Tl5Te2Br (I4/mcm): theory against experiment

Formation energy
- calculated, r2SCAN+rVV10: -0.503 eV/atom
- calculated, r2SCAN: -0.526 eV/atom
- calculated, PBE: -0.444 eV/atom
- calculated, PBEsol: -0.383 eV/atom
- lab: -344.5 kJ/mol, or -0.4463 eV/atom (formation enthalpy, 298 K, EMF)
- lab: -343.9 kJ/mol, or -0.4455 eV/atom (formation enthalpy, 298 K, EMF measurements)